Computed values

B-type Ho$_2$Si$_2$O$_7$ | r2SCAN shifted to the HSE06 gap | index of refraction at 589 nm for light polarized 35° from the c-axis 1.78 | refractive index for 589 nm light polarised at an angle of 18° to the b-axis 1.78 | refractive index at 589 nm in a direction 38° from the a axis 1.80
C$_{12}$H$_9$Cl$_4$NO (P$\bar{1}$) | r2SCAN+rVV10 shifted to the HSE06 gap | refractive index at 589 nm in a direction 4° from the a axis 1.77 | index of refraction at 589 nm for light polarized 39° from the c-axis 1.83 | refractive index for 589 nm light polarised at an angle of 53° to the b-axis 1.97